First-principles data

Mg/Nb co-doped rocksalt GaN with 16.7% Mg and 8.33% Nb on the cation sites (stress-free, one quasi-random Ga36Mg8Nb4N48 cell) was studied in DFT-PBEsol (remark: the same calculation in r2SCAN+rVV10 missed its lab check), where its energy referenced to the wurtzite polymorph equals 516.1 meV per formula unit.
oxygen vacancy in amorphous mixed In–Zn oxide, metal ratio In:Zn = 1:3 (153-atom sample no. 6) was studied in r2SCAN + transition-state theory (remark: a learned potential made the glass; not checked against measurements; corrected for the glass's own relaxation), where its diffusion activation energy of the defect (charge state +2, 100–400 °C) equals 1.40 eV and its lg(D0 / cm² s⁻¹), charge state +2, Arrhenius fit over 100–400 °C equals -0.3.